Calculated properties

paired Al_Hf and V_O at the 180° DW on (100) in o-Hf₀.₅Zr₀.₅O₂ (Pca2_1), tetragonal pattern: kept, polar layers: in register, cation order: alternating planes along c, defect charge: +1, positions in nonpolar parent cell: (0, 0, 0) and (0.25, -0.25, -0.25), O site coordination: 3, wall area per defect: 51 Å², wall motion path: O stays in its cation tetrahedron / r2SCAN+rVV10 (remark: not checked against measurements; depends on the cell's width) / DW migration barrier, defect-free, same wall area: 0.281 eV